First-principles data

Compound	Space group	Case	Method	Remark	Result
Nb	#229	Cd diffusing by the vacancy mechanism, on Nb's site, paired with a vacancy of Nb	r2SCAN	-	Bader charge of Cd (in the lowest state) -0.90 e; magnetic moment of Cd (in the lowest state) 0 μB; relaxation volume (in the lowest state) -5.9 Å³; shortest Cd-Nb distance (in the lowest state) 2.92 Å
C	Fd-3m	B on C's site next to interstitial C, charge 0, spin 1/2, about Cs symmetry, nucleus: C with 2 C at 1.25 to 1.35 Å and 1 B at 1.54 Å, part of the defect and with the most spin	DD-PBE0 on HSE06 geometries	-	isotropic ¹³C hyperfine coupling a 85.4 MHz; axial ¹³C hyperfine coupling b (A∥ = a + 2b) 77.6 MHz; net spin on the atom (in its Voronoi cell) 0.646 electrons
the reactant complex of the gas-phase ligand exchange TaH2Br3 + BH3 → TaH3Br2 + BH2Br	-	singlet	ωB97M-V//ωB97X-D3(BJ)	not checked against measurements	enthalpy at 298 K relative to the separated reactants -154.0 kJ/mol
α-cristobalite SiO2(101) surface with 4.9 OCH3 groups per nm²	-	surface O atom (bonded to Si, and to C of the adsorbate; 1.3 Å below the adsorbate-free surface's top heavy atom) beside reacted CO (turned into C2H3O (with CH3 from the slab, on O)), coverage 0.61 per nm²	r2SCAN on r2SCAN+rVV10 geometries	other products may be lower	Bader charge of O (ground state) -1.41 e; Bader charge of O (with the core hole, counting its charge) -0.80 e